Calculated properties

r2SCAN+rVV10 run on Cs2AgBr2F2 (No. 64) finished: electron effective mass m* = 7.00 m0
r2SCAN run on Tl4WO5 (No. 87) finished: shortest W–O bond length = 1.92 Å, shortest Tl–O bond length = 2.54 Å
r2SCAN run on AgTaF6 (silver hexafluorotantalate) (No. 132) finished: energy above hull (E_hull) = 0.0 meV per atom, cohesive energy Ec = 4.98 eV atom⁻¹, crystal density = 5.69 g cm⁻³, formation energy per atom including spin-orbit coupling = -2.963 eV atom⁻¹
r2SCAN run on CaMgSi2O6 (calcium magnesium disilicate) (No. 15) finished: electron DOS effective mass = 0.48 m0, conduction band effective density of states Nc at 300 K = 8.4e+18 cm^-3, energy offset of the second conduction band from the first = 2.30 eV, hole effective mass = 6.2 m0, hole density-of-states effective mass = 9.2 m0, effective density of states at the valence band edge at 300 K = 7e+20 cm^-3
r2SCAN+rVV10 run on C6H4AgN3O3 (No. 14) finished: N 2p PDOS per atom integrated over occupied states = 3.0, VBM-referenced center of mass of the occupied N 2p partial DOS = -5.61 eV, H 1s PDOS per atom integrated over occupied states = 0.7, VBM-referenced center of mass of the occupied H 1s partial DOS = -6.35 eV
HSE06 run on C22H20Mn2N4O12P2 (P-1) finished: calculated direct gap Eg^dir = 3.03 eV
r2SCAN+rVV10 run on KF·4H2O (No. 14) finished: elastic tensor component C46 = -0.4 GPa
r2SCAN+rVV10 run on C20H20AgF6N4Sb (No. 82) finished: mean net atomic charge of Ag from Bader analysis = 0.61 e, mean net atomic charge of Sb from Bader analysis = 3.39 e, mean net atomic charge of C from Bader analysis = 0.19 e, mean net atomic charge of N from Bader analysis = -1.31 e, mean net atomic charge of H from Bader analysis = 0.09 e, mean net atomic charge of F from Bader analysis = -0.73 e
r2SCAN run on KLiSnF6 (No. 163) finished: electron effective mass m* = 0.80 m0
HSE06 run on RbYMnWO6 (No. 4) finished: calculated direct gap Eg^dir = 3.56 eV, calculated Eg (with SOC) = 3.33 eV
HSE06 run on Cd4Te3Se (No. 215) finished: calculated direct gap Eg^dir = 1.44 eV, calculated Eg (with SOC) = 1.17 eV, calculated smallest direct gap including spin–orbit coupling (SOC) = 1.17 eV
r2SCAN run on Ti2Ir5GaB2 (No. 127) finished: DOS at the Fermi level (SOC included) = 0.38 per eV per atom